DFT results

formula	space group	theory	result
YBiFe2O6	R3	r²SCAN+U	V/N 12 Å³/atom
HfAgZn	P4/nmm	DFT (r2SCAN)	density of states at the Fermi energy including spin-orbit interaction 0.45 per eV per atom